Computed values

W2MoReS8 [Pmm2] was studied in PBE+D3(BJ), where its unit-cell edge length a equals 3.141 Å, its b equals 12.06 Å and its c equals 5.448 Å.

Within GGA-PBE, a (11-20)-oriented surface of Ca2NI [R-3m] (5.6 Å film) is found to have a valence band maximum below the vacuum level of 3.16 eV.

Within HSE, a (10-10)-oriented surface of ordered Hg0.5Zn0.5Se [P6_3mc] (7.2 Å film) is found to have an electron affinity of 4.30 eV.

A neutral vacant molybdenum site (Va_Mo) in a sheet of MoS2 (36-atom cell) was studied in HSE06@PBE, where its electron affinity equals 5.27 eV.

A 2D sheet of CdCl2-type MnCl2 (2 layers) was studied in DFT-LDA (remark: not the ground state), where its electron affinity equals 5.11 eV.

GaAl2PAs2 [P3m1] was studied in GGA-PBEsol, where its calculated widest gap in the density of states around EF equals 1.215 eV and its calculated ε(lowest unoccupied) − ε(highest occupied) equals 1.215 eV.

A (110)-oriented surface of NaCl-type SrSe (11.0 Å film) was studied in r²SCAN, where its valence band maximum below the vacuum level equals 4.18 eV.

Within PBE+D3(BJ), a bromine atom occupying a selenium lattice site (Br_Se) (next to 3 Mo) in WMo2S3Se3 [Cm] (1 in 9) is found to have a substitutional energy of 1.13 eV.

Measurements on MoSe2 (P63/mmc) find an electron mass of 0.8 m_e (monolayer). 3R-MoSe2 [R3m] was studied in r2SCAN+D3(BJ), where its effective mass of electrons equals 0.61 m0.

Within GGA-PBE, a (11-20)-oriented surface of ordered In0.5Al0.5Bi [R-3m] (4.3 Å film) is found to have a surface energy σ of 0.28 J/m².

TiPtSi2 [Pmn21] was studied in GGA-PBE, where its mean atomic volume equals 14.6 A^3/atom.

As measured, CrF3 (R-3c) has an ordered moment of 3 μB (rhombohedral VF3 type, for Cr, neutron diffraction). CrF3 [R-3c] was studied in r2SCAN0, where its calculated widest gap in the density of states around EF equals 6.378 eV, its calculated ε(lowest unoccupied) − ε(highest occupied) equals 6.378 eV and its maximum spin magnetic moment on a single atom equals 2.455 Bohr magnetons.